Calculated properties

r2SCAN+rVV10 gives BaIn6Bi2 (space group P4/mmm, No. 123) an interband ε2 (3 eV) of 12 and an interband ε2 (5 eV) of 2.8. r2SCAN gives TaNi12Sn3 (space group P4/mmm, No. 123) an interband ε2 (0.5 eV) of 35, an interband ε2 (0.75 eV) of 64, an interband ε2 (1 eV) of 75, an interband ε2 (1.25 eV) of 60, an interband ε2 (1.5 eV) of 45 and an interband ε2 (2 eV) of 22. r2SCAN gives Ni3Ir (space group Pm-3m, No. 221) an interband ε2 (3 eV) of 13 and an interband ε2 (5 eV) of 4.7. r2SCAN+rVV10 gives La4SbS3 (space group Pmmm) an interband ε2 (3 eV) of 4.8 and an interband ε2 (5 eV) of 5.2. r2SCAN predicts that Ag5Au6Ga (space group Immm, No. 71) has an interband ε2 (0.5 eV) of 87, an interband ε2 (0.75 eV) of 34, an interband ε2 (1 eV) of 20, an interband ε2 (1.25 eV) of 11, an interband ε2 (1.5 eV) of 7.1 and an interband ε2 (2 eV) of 4.4. r2SCAN gives Ni3Sn4 (space group C2/m, No. 12) an interband ε2 (0.5 eV) of 56, an interband ε2 (0.75 eV) of 46, an interband ε2 (1 eV) of 32, an interband ε2 (1.25 eV) of 28, an interband ε2 (1.5 eV) of 27 and an interband ε2 (2 eV) of 21. r2SCAN predicts that Ti2Ni2PtCuAl2 (space group P-4m2) has an interband ε2 (0.5 eV) of 85, an interband ε2 (0.75 eV) of 36, an interband ε2 (1 eV) of 23, an interband ε2 (1.25 eV) of 19, an interband ε2 (1.5 eV) of 17 and an interband ε2 (2 eV) of 13. r2SCAN predicts that Sr2ZnSi (space group P21/m, No. 11) has an interband ε2 (0.5 eV) of 13, an interband ε2 (0.75 eV) of 13, an interband ε2 (1 eV) of 15, an interband ε2 (1.25 eV) of 21, an interband ε2 (1.5 eV) of 27 and an interband ε2 (2 eV) of 14. r2SCAN gives KAg2 (space group P63/mmc, No. 194) an interband ε2 (3 eV) of 3.3 and an interband ε2 (5 eV) of 2.7. r2SCAN gives Mg6ZnGa (space group Amm2) an interband ε2 (0.5 eV) of 166, an interband ε2 (0.75 eV) of 109, an interband ε2 (1 eV) of 76, an interband ε2 (1.25 eV) of 58, an interband ε2 (1.5 eV) of 36 and an interband ε2 (2 eV) of 17. r2SCAN gives Pd4Cu3Ge2 (space group C2/m, No. 12) an interband ε2 (3 eV) of 8.9 and an interband ε2 (5 eV) of 6.9. r2SCAN+rVV10 predicts that La2GeSe (space group P4/mmm, No. 123) has an interband ε2 (0.5 eV) of 25, an interband ε2 (0.75 eV) of 24, an interband ε2 (1 eV) of 20, an interband ε2 (1.25 eV) of 13, an interband ε2 (1.5 eV) of 10 and an interband ε2 (2 eV) of 7.6.